Simulation summary

At the MGGAC level, TlCrIO6 (space group C2) (spins up-up-down) shows a largest spin moment on one atom of 2.050 μB.